Within HSE06 hybrid DFT, In<sub>3</sub>Ga<sub>2</sub>AlSb<sub>6</sub> (space group P-4m2, No. 115) is found to have a calculated minimum vertical band gap of 0.628 eV.

Within DFT (PBEsol), In5N2PAs2 (space group R3m) (+0.8% biaxial strain in the (0001) plane) is found to have an average volume per atom of 22 Å³/atom.

Sr2Fe2OSe2F2 (space group I4/mmm) (at 12 GPa) was studied in PET-OMat-S (machine-learned potential), where its lowest zone-center optical phonon frequency (negative if imaginary) equals 101.1 cm⁻¹.

Within r2SCAN meta-GGA, ordered SnSe<sub>0.5</sub>S<sub>0.5</sub> (space group C2/m, No. 12) (remark: without LO-TO splitting) is found to have a highest optical phonon frequency at Γ of 191 cm⁻¹.

Within r²SCAN+D3(BJ), Au2S2IBr (space group P1) is found to have a mass density of 6.914 g cm⁻³, a ⟨d<sub>NN</sub>⟩ of 2.343 angstrom, an average Br nearest-neighbor distance of 2.483 angstrom and an average I nearest-neighbor distance of 2.634 angstrom.

ScAu<sub>4</sub> (space group C2/m, No. 12) was studied in DFT (PBEsol), where its average of the 12 shortest interatomic distances from the Sc site equals 2.892 angstrom.

Within r2SCAN meta-GGA, Ga3Al3P5As (space group P3m1) is found to have an orientationally averaged effective hole mass (harmonic average) of 0.356 m_0.

Within r²SCAN+D3(BJ)-ATM, TiPtSe<sub>4</sub> (space group P-3m1, No. 164) is found to have an average volume per atom of 22 Å³/atom.

Within PET-OMat-S (machine-learned potential), BaAg<sub>2</sub>Si<sub>2</sub> (space group I4/mmm, No. 139) (-1% biaxial strain in the (110) plane) (remark: without LO-TO splitting) is found to have a highest optical phonon frequency at Γ of 365 cm⁻¹.

Within HSE06 hybrid DFT, ZnAlAsSe (space group R3m, No. 160) (-1% biaxial strain in the (0001) plane) is found to have a calculated VBM–CBM gap of 2.5 eV.

Within r2SCAN meta-GGA, Tl<sub>2</sub>HSeBr (space group P2<sub>1</sub>/m, No. 11) (+1.2% biaxial strain in the (001) plane) is found to have a calculated VBM–CBM gap of 1.9 eV.

Mo<sub>2</sub>PtRh (space group P4/mmm, No. 123) was studied in PET-MAD-S 1.6 (machine-learned potential), where its ΔH<sub>f</sub> equals -0.2 eV/atom.